Simulation summary

Q: What does r2SCAN give for trigonal NiSiP2 (P3m1)?
A: The volume is 17 Å³ per atom.

Q: What does PBEsol give for the (10-11) surface of rhombohedral Pd2AgSn4 (R-3m) (d_slab = 7.5 Å)?
A: The work function is 4.3 eV.

Task: estimate the TASK result for MgGa2S2Te2 (P1).
Answer: hole mass (harmonic mean over directions) 1.026 m_e

Q: What does rVV10+SOC give for a two-dimensional structure of orthorhombic plutonium(III) bromide (Cmcm) (2-layer-thick film)?
A: The largest spin moment on one atom is 4.732 μB and the largest orbital moment on one atom, in size is 2.931 μB.